- Ti vacancy in a stack of orthorhombic Hf0.5Zr0.5O2 between TiN(111) electrodes with 5.6 more O per nm², located in the electrode at a distance of 2.3 Å from interface #1, CN = 6 (N), areal concentration 6.3×10¹³ cm⁻²: LAK (remark: one site in one model; the oxide holds a little charge at the Fermi level; only its sign was checked against measurements) shift in electron barrier height (positive if the EWF increases) 0.02 eV
- polar Pca2₁ phase of ZrO$_{2}$ with 3.12 cat.% La and F on 1.56% of anion sites, mechanically free, single Zr$_{31}$LaO$_{63}$F SQS, monodomain, long axis as 1, polarization as 3, sign of P taken from the fluorite reference: LDA (remark: not checked against measurements) 33 component of the piezoelectric strain tensor d -3.8 pm/V, 31 component of the piezoelectric strain tensor d -0.9 pm/V, 32 component of the piezoelectric strain tensor d -2.6 pm/V, 15 component of the piezoelectric strain tensor d -2.1 pm/V, 24 component of the piezoelectric strain tensor d 9.3 pm/V, clamped-film piezoelectric coefficient d33,f along c -5.04 pm/V
- hydroxylated wurtzite ZnO(0001), OH_br density = 5.6 nm⁻² (br = bridging), reaction O-H* + O-ZnEt* → (O)2Zn* + C2H6 (later ligand exchange; following O-H* + ZnEt2 → O-ZnEt* + C2H6; the grafted Zn is bonded to one O and one OH of the surface), cell cross-section 1.08 nm² parallel to the surface: ωB97M-V//r2SCAN+rVV10 (remark: not checked against measurements; may be largely strain; the polar slab has an unscreened field) reaction energy ΔE$_{r}$ to the isolated products 1.06 eV, reaction energy ΔE before by-product desorption, products adsorbed 0.80 eV, energy required to desorb the gaseous product 0.26 eV
- gas-phase abstraction Ru(C6H6)(chd) + CH3 → Ru(cyclo[CH2CHCHCHCHCH])(C6H6) + CH4, chd: 1,3-cyclohexadiene: ωB97M-V//ωB97X-D3(BJ) Eckart κ(T) for the highest transition state at T = 100 °C 5.3, Eckart κ(T) for the highest transition state at T = 200 °C 2.7, Eckart κ(T) for the highest transition state at T = 300 °C 1.9, Eckart κ(T) for the highest transition state at T = 400 °C 1.6
- the reaction MoCl5* → MoCl4* + Cl* on Mo(110) precovered with 5.3 Cl per nm², 1.12 nm² cell: RPBE//rev-vdW-DF2 (remark: the layer rearranges into a higher form than its reference, and a lower one may exist; the barrier may be too low, as DFT didn't follow the whole path) apparent activation barrier, referenced to the gas-phase reactant -1.51 eV
- pristine (100) facet of Cu, ordered monolayer of the phosphonic acid C6H7O3P (R-PO(OH)2 → RPO3* + H2, R = phenyl): BEEF-vdW on rev-vdW-DF2 geometries (remark: not checked against measurements; a small difference, which magnifies errors) differential reaction energy per molecule from 3.94 to 4.51 molecules/nm² (negative = favorable) 1.9 eV, differential reaction energy per molecule from 4.51 to 5.26 molecules/nm² (negative = favorable) 5.8 eV
- (11-20)-plane 180° domain wall of wz-Al$_{0.500}$Mg$_{0.250}$Hf$_{0.250}$N, armchair inversion domain boundary, single random configuration of 240 sites: r2SCAN on r2SCAN+rVV10 geometries (remark: not checked against measurements) domain-wall energy 204 mJ/m², mean areal energy barrier for flat-wall motion over one step 110 mJ/m²
- Σ9 (221) symmetric tilt grain boundary about the [1-10] axis in CsCl-type RuAl with P in place of Al, solute coverage of 1.25 nm⁻²: LAK + Landauer transport (remark: the same calculation in r2SCAN missed its lab check on pure metals' clean boundaries; may not be converged) Δγ$_{GB}$ (specific resistance change from the clean GB) -0.014 fΩ m², area-specific resistance 0.887 fΩ m², mean electron reflection probability 55.0 %, specific Landauer conductance (per unit area) 0.6199 ×10¹⁵ S/m²